When gaseous HfCl(NMe2)2 (name: chlorobis(dimethylamido)hafnium) is calculated with binary-encounter-Bethe (BEB) theory on G0W0 levels//ωB97X-D3(BJ) (remark: not checked against measurements), the maximum total ionisation cross section by electron impact is 26.1 Å² and the E(σ<sub>max</sub>) for electron-impact ionization is 70 eV.
When gaseous Ta(NMe2)4 (name: tetrakis(dimethylamido)tantalum) is calculated with binary-encounter-Bethe (BEB) theory on G0W0 levels//ωB97X-D3(BJ) (remark: not checked against measurements), the maximum total ionisation cross section by electron impact is 42.6 Å² and the E(σ<sub>max</sub>) for electron-impact ionization is 70 eV.
We ran binary-encounter-Bethe (BEB) theory on G0W0 levels//ωB97X-D3(BJ) on gaseous CF3NF2 (name: pentafluoromethylamine) (remark: this method missed its lab check) and found that its maximum total ionisation cross section by electron impact is 8.70 Å².
We ran binary-encounter-Bethe (BEB) theory on G0W0 levels//ωB97X-D3(BJ) on gaseous AcOH (name: acetic acid) (remark: this method missed its lab check) and found that its maximum total ionisation cross section by electron impact is 8.04 Å².
When gaseous InMe(NH3) (name: ammine(methyl)indium) is calculated with binary-encounter-Bethe (BEB) theory on G0W0 levels//ωB97X-D3(BJ) (remark: this method missed its lab check), the maximum total ionisation cross section by electron impact is 12.2 Å².
When gaseous ZnCl(O2CH) (name: chloro(formato)zinc) is calculated with binary-encounter-Bethe (BEB) theory on G0W0 levels//ωB97X-D3(BJ) (remark: this method missed its lab check), the maximum total ionisation cross section by electron impact is 10.6 Å².
When gaseous AlOBr (name: bromooxoaluminium) is calculated with binary-encounter-Bethe (BEB) theory on G0W0 levels//ωB97X-D3(BJ) (remark: this method missed its lab check), the maximum total ionisation cross section by electron impact is 8.73 Å².
When gaseous Ni(CO)2(SMe2) (name: dicarbonyl(dimethyl sulfide)nickel) is calculated with binary-encounter-Bethe (BEB) theory on G0W0 levels//ωB97X-D3(BJ) (remark: not checked against measurements), the maximum total ionisation cross section by electron impact is 20.6 Å² and the E(σ<sub>max</sub>) for electron-impact ionization is 88 eV.
We ran binary-encounter-Bethe (BEB) theory on Hartree-Fock orbitals with an ωB97M-V threshold on gaseous NbCl5(SMe2) (name: pentachloro(dimethyl sulfide)niobium) (remark: not checked against measurements) and found that its maximum total ionisation cross section by electron impact is 27.5 Å² and its E(σ<sub>max</sub>) for electron-impact ionization is 72 eV.
We ran binary-encounter-Bethe (BEB) theory on G0W0 levels//ωB97X-D3(BJ) on gaseous PtH2 (name: platinum dihydride) (remark: not checked against measurements) and found that its maximum total ionisation cross section by electron impact is 8.51 Å² and its E(σ<sub>max</sub>) for electron-impact ionization is 69 eV.
When gaseous SiMe3(SMe) (name: (methanethiolato)trimethylsilane) is calculated with binary-encounter-Bethe (BEB) theory on Hartree-Fock orbitals with an ωB97M-V threshold (remark: this method missed its lab check), the maximum total ionisation cross section by electron impact is 18.5 Å².
We ran binary-encounter-Bethe (BEB) theory on G0W0 levels//ωB97X-D3(BJ) on gaseous GaH(OEt) (name: ethoxohydridogallium) (remark: this method missed its lab check) and found that its maximum total ionisation cross section by electron impact is 11.4 Å².